DFT results

Crystal; Symmetry; Case; Theory; Remark; Result
HfZrO4; #7; pair made of interstitial H and La at the Hf position (H_i–La_Hf), polar orthorhombic phase, Hf and Zr in alternate (001) planes, charge -2, atom: O with 2 Zr at 2.07 to 2.29 Å, 1 Hf at 2.14 Å, 1 La at 2.31 Å and 2 O at 2.38 to 2.39 Å, 2.2 Å from the defect; DFT-r2SCAN; -; "ground-state q_Bader(O) -1.33 e; defect-induced change in the Bader charge on oxygen -0.01 e"
monoclinic ZrO2; #14; pair made of a vacancy on the O sublattice and Ti at the Zr position (VO–TiZr), charge +2, on the O site with 3 Zr at 2.05 to 2.16 Å, atom: O with 1 Ti at 1.91 Å and 3 Zr at 2.17 to 2.33 Å, 1.9 Å from the defect; DFT-r2SCAN; -; "ground-state q_Bader(O) -1.27 e; defect-induced change in the Bader charge on oxygen 0.09 e"
HfO2 (amorphous, 6.7 surface F per nm²); -; "surface O atom (bonded to 3 Hf, and to Ti of the adsorbate; 3.2 Å below the adsorbate-free surface's top heavy atom) beside intact adsorbed TiCl4, coverage = 0.84/nm2"; r2SCAN on r2SCAN+rVV10 geometries; "one small patch, and a learned potential made the glass; the surface is metastable, as it has a lower form; a bond of the surface opens"; "ground-state partial charge on O from Bader analysis -1.34 e; O Bader charge (core-hole state, incl. hole charge) -0.84 e"
A-La2O3; -; pair made of Hf at the La position and Al at the La position (HfLa–AlLa), charge -1, atom: O with 1 Al at 1.77 Å, 1 Hf at 2.34 Å and 2 La at 2.48 to 2.49 Å, 1.8 Å from the defect; DFT-r2SCAN; -; "ground-state q_Bader(O) -1.53 e; defect-induced change in the Bader charge on oxygen -0.17 e"
amorphous SiO2 with 4.1 Si-CH3 per nm²; -; "O atom (in C12H28HfO4; bonded to C and Hf, and to Si of the surface) of reacted Hf(OiPr)4 (split into C9H21HfO3 (on O) and C3H7O (on Si)), coverage 0.34 per nm²"; r2SCAN on r2SCAN+rVV10 geometries; "one small patch, and a learned potential made the glass; other products may be lower"; "ground-state partial charge on O from Bader analysis -1.39 e; O Bader charge (core-hole state, incl. hole charge) -0.80 e; adsorbate's uptake of Bader electrons in response to core ionisation (overstates the charge transfer) 0.16"
alpha-Al2O3; #167; pair made of N at the O position and Ga at the Al position (NO–GaAl), defect charge of +3; DFT-r2SCAN; -; "Bader atomic charge at a single O site (distance to defect centre: 2.5 Å) -1.54 e; O QTAIM charge (single atom, 2.8 Å from the defect centre, lower-valued of 2 site types there) -1.67 e; O QTAIM charge (single atom, 2.8 Å from the defect centre, higher-valued of 2 site types there) -1.10 e; Bader atomic charge at a single O site (distance to defect centre: 2.9 Å) -1.68 e; Bader atomic charge at a single O site (distance to defect centre: 3.3 Å) -1.67 e; Bader atomic charge at a single O site (distance to defect centre: 3.5 Å) -1.55 e"